| Compound | Symmetry | Case | Functional | Remark | ¹⁷O Fermi contact term [MHz] | ¹⁷O anisotropic HFCC A_aniso (A∥ = A_iso + 2A_aniso) [MHz] |
|---|---|---|---|---|---|---|
| monoclinic HfO2 | P21/c | S on O's site next to S on O's site, charge -1, spin 1/2, on the O site with 3 Hf at a mean 2.08 Å and the O site with 3 Hf at a mean 2.08 Å, about C1 symmetry, nucleus: O with 4 Hf at 2.11 to 2.26 Å, 2.11 Å from the atom with the most spin | r2SCAN on HSE06 geometries | in a test radical the isotropic part was over 25% off the all-electron value | -10.3 | -6.46 |
| sapphire (Al2O3) | - | substitutional Cl on the O site neighboring substitutional N on the O site (Cl_O–N_O), charge +1, spin 1/2, about C1 symmetry, nucleus: O with 4 Al at 1.86 to 2.00 Å, 2.64 Å from the atom with the most spin | r2SCAN on HSE06 geometries | in a test radical the isotropic part was over 25% off the all-electron value | -17.1 | -7.51 |